compound, space group, method, remark, result
SrAu, Pm-3m, PBE, -, energy of formation -0.7 eV per atom
Hg₂GeSe₄, I-4, an optimally tuned hybrid (PBE-based), -, tuned share of exact exchange at short range 26.1 %; spread of the Wannier function that it's tuned on 2.72 Å²
TaFe₃B₂, P6/mmm, PBE, -, volume 10 Å³ per atom
RbNiBi₃, P6₃/mmc, r²SCAN+rVV10, -, net moment 0.0 μB per atom
CaVP₂Se₆, P-31c, r²SCAN+rVV10, the magnetic order is undecided, largest atomic moment 2.42 μB; magnetisation 0.00 T; lead of parallel spins over the best other order 0.0 meV per magnetic atom
BaNi₃FeO₈, C2/m, r²SCAN+U, -, density 4.59 g/cm³; energy above competing phases 55 meV/atom
Ce₃Th₂O₁₀, R-3m, r2SCAN, -, shear modulus 83 GPa; Young's modulus 219 GPa
InVCl3, P63/mmc, r²SCAN+rVV10, -, net moment 0.0 μB per atom